Computed values

* Ta (#229), substitutional cobalt atom (CoTa): RPBE (remark: the same calculation in PBEsol missed its lab check) principal value of the isotropic elastic dipole tensor, P (positive = expansive) -9.3 eV
* B2 NiAl (Pm-3m), Si on Ni's site: r2SCAN meta-GGA (remark: not checked against measurements) principal value of the isotropic elastic dipole tensor, P (positive = expansive) 5.1 eV
* Rh (Fm-3m), interstitial H, in the lowest form on its migration path: r2SCAN meta-GGA (remark: the same calculation in PBEsol missed its lab check) principal value of the isotropic elastic dipole tensor, P (positive = expansive) 4.3 eV
* Cu (#225), substitutional magnesium atom (MgCu): r2SCAN meta-GGA (remark: the same calculation in PBEsol missed its lab check) principal value of the isotropic elastic dipole tensor, P (positive = expansive) 5.5 eV
* diamond-cubic Ge (#227), substitutional chromium atom (CrGe), most favourable atomic arrangement for each defect charge: HSE06 hybrid DFT isotropic elastic dipole in charge state 0 (positive for lattice expansion) 1.7 eV
* rock-salt ZrN (Fm-3m), Sb on Zr's site: r2SCAN meta-GGA (remark: not checked against measurements) principal value of the isotropic elastic dipole tensor, P (positive = expansive) 8.9 eV
* zinc-blende GaAs, titanium substitutional on gallium (TiGa), most favourable atomic arrangement for each defect charge: DD-r2SCAN isotropic elastic dipole in charge state -1 with the Fermi level at the VBM (positive for lattice expansion) 3.7 eV
* Mo (Im-3m), Pd on Mo's site: RPBE (remark: the same calculation in PBEsol missed its lab check) principal value of the isotropic elastic dipole tensor, P (positive = expansive) -0.3 eV
* fcc Ir, substitutional silicon atom (SiIr): GGA-PBEsol (remark: this method missed its lab check) principal value of the isotropic elastic dipole tensor, P (positive = expansive) -3.8 eV
* diamond cubic Si, substitutional iron atom (FeSi), most favourable atomic arrangement for each defect charge: HSE06 hybrid DFT isotropic elastic dipole in charge state -1 with the Fermi level at the VBM (positive for lattice expansion) 2.0 eV
* B2 RuAl (#221), gold substitutional on aluminum (AuAl): RPBE (remark: not checked against measurements) principal value of the isotropic elastic dipole tensor, P (positive = expansive) 6.4 eV
* Nb (#229), single vacancy (VNb), ground-state configuration along the migration path: r2SCAN meta-GGA (remark: the same calculation in PBEsol missed its lab check) principal value of the isotropic elastic dipole tensor, P (positive = expansive) -8.4 eV
* 3C-SiC, boron at an interstitial site (B_{i}), ground-state configuration along the migration path: r2SCAN meta-GGA (remark: not checked against measurements) isotropic elastic dipole in charge state +3 with the Fermi level at the VBM (positive for lattice expansion) 2.7 eV
* cubic diamond (C), substitutional vanadium atom, most favourable atomic arrangement for each defect charge: DD-r2SCAN isotropic elastic dipole in charge state -1 with the Fermi level at the VBM (positive for lattice expansion) 33.4 eV
* Au (Fm-3m), W on Au's site: GGA-PBEsol (remark: this method missed its lab check) principal value of the isotropic elastic dipole tensor, P (positive = expansive) -1.2 eV
* rock-salt TiC (Fm-3m), N on C's site: RPBE (remark: not checked against measurements) principal value of the isotropic elastic dipole tensor, P (positive = expansive) -1.9 eV